Calculations on a TaRuSi(010) slab (P2_1/m) (d_slab = 7.4 Å) with r²SCAN+SOC yield a WF of 4.54 eV.
With hybrid DFT (HSE06), we obtain for a CaCu2Al2(100) slab (P4/nmm) (d_slab = 4.1 Å) (remark: doubtful) a WF of 3.48 eV.
With hybrid DFT (HSE06), we obtain for a BaAuSn(100) slab (Imm2) (d_slab = 7.4 Å) (remark: doubtful: this k-mesh is coarse for a metal) a WF of 3.02 eV.
Calculations on a ZrTiN(001) slab (C2/m) (d_slab = 14.8 Å) with DFT (PBEsol) yield a WF of 3.67 eV.
Calculations on a PtNi3(100) slab (I4/mmm) (d_slab = 9.0 Å) with DFT (PBEsol) yield a WF of 5.19 eV.
With DFT (r2SCAN), we obtain for the (110) surface of Sc4ZrAg5 (P4/mmm) (9.5 Å film) a WF of 3.66 eV.
Calculations on a Ti2InS(11-20) slab (R3m) (d_slab = 5.0 Å) with hybrid DFT (HSE06) yield a WF of 3.70 eV.
With SG4, we obtain for a SrMgZnGe2(100) slab (I-4m2) (d_slab = 10.9 Å) a WF of 3.46 eV.